Computed values

compound	symmetry	method	remark	result
Ag2CdSiSe4	I-42m	r2SCAN + spin-orbit coupling	The undoped crystal's own electrons and holes change the coefficient by 10 μV/K or more up to 10¹⁹ per cm³ at 900 K, and the second set's often at heavier doping and lower temperature too. Those values hang on the gap, and on giving electrons and holes the same relaxation time. r2SCAN usually makes a gap too narrow. HSE06 gives these bands a gap of 1.40 eV	carrier concentration n = p in the undoped material at 600 K 1.1e+16 cm^-3; carrier concentration n = p in the undoped material at 900 K 3.2e+17 cm^-3
PdO2	Pnnm, No. 58	HSE06 + spin-orbit coupling	-	carrier concentration n = p in the undoped material at 900 K 1e+17 cm^-3
LuAuGe	P6_3mc, No. 186	r2SCAN + spin-orbit coupling	The undoped crystal's own electrons and holes change the coefficient by 10 μV/K or more up to 10²⁰ per cm³ at 300 K, up to 10²⁰ at 600 K and up to 10²⁰ at 900 K, and the second set's often at heavier doping and lower temperature too. Those values, of which some even have their sign reversed, hang on the overlap, and on giving electrons and holes the same relaxation time. r2SCAN can close a real gap	carrier concentration n = p in the undoped material at room temperature 1.8e+20 cm^-3; carrier concentration n = p in the undoped material at 600 K 2.3e+20 cm^-3; carrier concentration n = p in the undoped material at 900 K 3e+20 cm^-3
NbSe2Br2	C2/m, No. 12	HSE06 + spin-orbit coupling	-	carrier concentration n = p in the undoped material at 900 K 1.4e+16 cm^-3
Nb2NiSe2S4	C2/m, No. 12	r2SCAN + spin-orbit coupling	The undoped crystal's own electrons and holes change the coefficient by 10 μV/K or more up to 10²¹ per cm³ at 300 K, up to 10²¹ at 600 K and up to 10²¹ at 900 K, and the second set's often at heavier doping and lower temperature too. Those values, of which some even have their sign reversed, hang on the overlap, and on giving electrons and holes the same relaxation time. r2SCAN can close a real gap. HSE06 gives these bands no gap	carrier concentration n = p in the undoped material at room temperature 1.1e+21 cm^-3; carrier concentration n = p in the undoped material at 600 K 1.1e+21 cm^-3; carrier concentration n = p in the undoped material at 900 K 1.1e+21 cm^-3
NaNbN2	R-3m, No. 166	HSE06 + spin-orbit coupling	-	carrier concentration n = p in the undoped material at 900 K 1.3e+15 cm^-3
AgInP2Se6	P-31c, No. 163	HSE06 + spin-orbit coupling	-	carrier concentration n = p in the undoped material at 900 K 1.2e+16 cm^-3
ordered ZnSn0.5Ge0.5N2	I-4, No. 82	r2SCAN + spin-orbit coupling	The undoped crystal's own electrons and holes change the coefficient by 10 μV/K or more up to 10¹⁸ per cm³ at 900 K, and the second set's often at heavier doping and lower temperature too. Those values hang on the gap, and on giving electrons and holes the same relaxation time. r2SCAN usually makes a gap too narrow. HSE06 gives these bands a gap of 2.03 eV	carrier concentration n = p in the undoped material at 900 K 4.7e+16 cm^-3
anti-CdCl2-type Cs2O	-	r2SCAN + spin-orbit coupling	-	carrier concentration n = p in the undoped material at 900 K 7.5e+15 cm^-3
orthorhombic CuS	Cmcm, No. 63	HSE06 + spin-orbit coupling	-	carrier concentration n = p in the undoped material at room temperature 6.9e+21 cm^-3; carrier concentration n = p in the undoped material at 600 K 6.9e+21 cm^-3; carrier concentration n = p in the undoped material at 900 K 6.9e+21 cm^-3
GaSiTe3	P-31m, No. 162	HSE06 + spin-orbit coupling	-	carrier concentration n = p in the undoped material at room temperature 3.8e+15 cm^-3; carrier concentration n = p in the undoped material at 600 K 7.1e+17 cm^-3; carrier concentration n = p in the undoped material at 900 K 6.7e+18 cm^-3
full-Heusler Ru2TiGe	-	r2SCAN + spin-orbit coupling	The undoped crystal's own electrons and holes change the coefficient by 10 μV/K or more up to 10¹⁹ per cm³ at 300 K, up to 10¹⁹ at 600 K and up to 10²⁰ at 900 K, and the second set's often at heavier doping and lower temperature too. Those values hang on the gap, and on giving electrons and holes the same relaxation time. HSE06 gives these bands a gap of 0.69 eV	carrier concentration n = p in the undoped material at room temperature 3.5e+18 cm^-3; carrier concentration n = p in the undoped material at 600 K 2e+19 cm^-3; carrier concentration n = p in the undoped material at 900 K 5.7e+19 cm^-3
ThReB4	Cmmm	r2SCAN + spin-orbit coupling	The undoped crystal's own electrons and holes change the coefficient by 10 μV/K or more up to 10²¹ per cm³ at 300 K, up to 10²¹ at 600 K and up to 10²¹ at 900 K, and the second set's often at heavier doping and lower temperature too. Those values, of which some even have their sign reversed, hang on the overlap, and on giving electrons and holes the same relaxation time. r2SCAN can close a real gap. HSE06 gives these bands no gap	carrier concentration n = p in the undoped material at room temperature 1.8e+21 cm^-3; carrier concentration n = p in the undoped material at 600 K 1.9e+21 cm^-3; carrier concentration n = p in the undoped material at 900 K 2e+21 cm^-3
DyRh3C	Pm-3m, No. 221	r2SCAN + spin-orbit coupling	The undoped crystal's own electrons and holes change the coefficient by 10 μV/K or more up to 10²⁰ per cm³ at 300 K, up to 10²⁰ at 600 K and up to 10²¹ at 900 K, and the second set's often at heavier doping and lower temperature too. Those values, of which some even have their sign reversed, hang on the overlap, and on giving electrons and holes the same relaxation time. r2SCAN can close a real gap. In the DFT code and without spin-orbit coupling, HSE06 gives these bands no gap	carrier concentration n = p in the undoped material at room temperature 6.9e+20 cm^-3; carrier concentration n = p in the undoped material at 600 K 7.2e+20 cm^-3; carrier concentration n = p in the undoped material at 900 K 8.6e+20 cm^-3
KBa4Sb3O	I4/mcm, No. 140	HSE06 + spin-orbit coupling	-	carrier concentration n = p in the undoped material at 900 K 3.7e+16 cm^-3
Sr2Mg2As3	C2/m, No. 12	r2SCAN + spin-orbit coupling	The undoped crystal's own electrons and holes change the coefficient by 10 μV/K or more up to 10¹⁸ per cm³ at 600 K and up to 10¹⁹ at 900 K, and the second set's often at heavier doping and lower temperature too. Those values hang on the gap, and on giving electrons and holes the same relaxation time. r2SCAN usually makes a gap too narrow. HSE06 gives these bands a gap of 1.00 eV	carrier concentration n = p in the undoped material at 600 K 1.1e+17 cm^-3; carrier concentration n = p in the undoped material at 900 K 2e+18 cm^-3
luzonite-type In0.75Ga0.25As	P-43m, No. 215	HSE06 + spin-orbit coupling	-	carrier concentration n = p in the undoped material at room temperature 1.5e+14 cm^-3; carrier concentration n = p in the undoped material at 600 K 4.9e+16 cm^-3; carrier concentration n = p in the undoped material at 900 K 4.6e+17 cm^-3
half-Heusler ScPtSb	F-43m	r2SCAN + spin-orbit coupling	The undoped crystal's own electrons and holes change the coefficient by 10 μV/K or more up to 10¹⁸ per cm³ at 600 K and up to 10¹⁹ at 900 K, and the second set's often at heavier doping and lower temperature too. Those values hang on the gap, and on giving electrons and holes the same relaxation time. HSE06 gives these bands a gap of 0.79 eV	carrier concentration n = p in the undoped material at room temperature 4.1e+14 cm^-3; carrier concentration n = p in the undoped material at 600 K 3.7e+17 cm^-3; carrier concentration n = p in the undoped material at 900 K 4.7e+18 cm^-3
ordered Mg0.4Cd0.6Te0.2S0.8	I-4m2, No. 119	r2SCAN + spin-orbit coupling	-	carrier concentration n = p in the undoped material at 900 K 1.5e+16 cm^-3
shandite-type Co3InSnS2	-	HSE06 + spin-orbit coupling	-	carrier concentration n = p in the undoped material at 600 K 5.2e+17 cm^-3; carrier concentration n = p in the undoped material at 900 K 8.4e+18 cm^-3
Cu2ZnSiTe3S	Cm	HSE06 + spin-orbit coupling	-	carrier concentration n = p in the undoped material at 600 K 9e+14 cm^-3; carrier concentration n = p in the undoped material at 900 K 5.7e+16 cm^-3
La4TiO4Se4	C2/m, No. 12	r2SCAN + spin-orbit coupling	The undoped crystal's own electrons and holes change the coefficient by 10 μV/K or more up to 10¹⁸ per cm³ at 600 K and up to 10¹⁹ at 900 K, and the second set's often at heavier doping and lower temperature too. Those values, of which some even have their sign reversed, hang on the gap, and on giving electrons and holes the same relaxation time. r2SCAN usually makes a gap too narrow. HSE06 gives these bands a gap of 1.42 eV	carrier concentration n = p in the undoped material at 600 K 1.8e+17 cm^-3; carrier concentration n = p in the undoped material at 900 K 3.9e+18 cm^-3
Tl2O	R-3m, No. 166	r2SCAN + spin-orbit coupling	The undoped crystal's own electrons and holes change the coefficient by 10 μV/K or more up to 10¹⁸ per cm³ at 600 K and up to 10¹⁹ at 900 K, and the second set's often at heavier doping and lower temperature too. Those values, of which some even have their sign reversed, hang on the gap, and on giving electrons and holes the same relaxation time. r2SCAN usually makes a gap too narrow. HSE06 gives these bands a gap of 0.89 eV	carrier concentration n = p in the undoped material at 600 K 1.6e+17 cm^-3; carrier concentration n = p in the undoped material at 900 K 3.1e+18 cm^-3
hexagonal WC	P-6m2, No. 187	r2SCAN + spin-orbit coupling	The undoped crystal's own electrons and holes change the coefficient by 10 μV/K or more up to 10²¹ per cm³ at 300 K, up to 10²¹ at 600 K and up to 10²¹ at 900 K, and the second set's often at heavier doping and lower temperature too. Those values hang on the overlap, and on giving electrons and holes the same relaxation time. r2SCAN can close a real gap. HSE06 gives these bands no gap	carrier concentration n = p in the undoped material at room temperature 1.5e+21 cm^-3; carrier concentration n = p in the undoped material at 600 K 1.5e+21 cm^-3; carrier concentration n = p in the undoped material at 900 K 1.6e+21 cm^-3
ScInSe3	Cmc2_1, No. 36	HSE06 + spin-orbit coupling	-	carrier concentration n = p in the undoped material at 600 K 3.2e+14 cm^-3; carrier concentration n = p in the undoped material at 900 K 3.9e+16 cm^-3
SrNb2O4	Pbcm, No. 57	r2SCAN + spin-orbit coupling	-	carrier concentration n = p in the undoped material at 900 K 3.9e+16 cm^-3
ordered ZnTe0.5Se0.5	R3m, No. 160	r2SCAN + spin-orbit coupling	The undoped crystal's own electrons and holes change the coefficient by 10 μV/K or more up to 10¹⁸ per cm³ at 900 K, and the second set's often at heavier doping and lower temperature too. Those values hang on the gap, and on giving electrons and holes the same relaxation time. r2SCAN usually makes a gap too narrow. HSE06 gives these bands a gap of 1.26 eV	carrier concentration n = p in the undoped material at 600 K 3.7e+15 cm^-3; carrier concentration n = p in the undoped material at 900 K 1.1e+17 cm^-3
BaAg2SiSe4	I222, No. 23	HSE06 + spin-orbit coupling	-	carrier concentration n = p in the undoped material at 600 K 7.9e+13 cm^-3; carrier concentration n = p in the undoped material at 900 K 8.6e+15 cm^-3
ordered Sr0.5Ca1.5Sn	Pmc2_1, No. 26	r2SCAN + spin-orbit coupling	The undoped crystal's own electrons and holes change the coefficient by 10 μV/K or more up to 10¹⁸ per cm³ at 600 K and up to 10¹⁹ at 900 K, and the second set's often at heavier doping and lower temperature too. Those values, of which some even have their sign reversed, hang on the gap, and on giving electrons and holes the same relaxation time. r2SCAN usually makes a gap too narrow. HSE06 gives these bands a gap of 0.57 eV	carrier concentration n = p in the undoped material at room temperature 9.3e+14 cm^-3; carrier concentration n = p in the undoped material at 600 K 3.9e+17 cm^-3; carrier concentration n = p in the undoped material at 900 K 4.8e+18 cm^-3
ordered SrTe0.5S0.5	R-3m, No. 166	r2SCAN + spin-orbit coupling	-	carrier concentration n = p in the undoped material at 900 K 1e+15 cm^-3
ordered ZnSn0.5Si0.5P2	I-4, No. 82	HSE06 + spin-orbit coupling	-	carrier concentration n = p in the undoped material at 900 K 4.9e+14 cm^-3
ordered CdSnAs0.5P1.5	C2, No. 5	HSE06 + spin-orbit coupling	-	carrier concentration n = p in the undoped material at 600 K 5.2e+14 cm^-3; carrier concentration n = p in the undoped material at 900 K 2.9e+16 cm^-3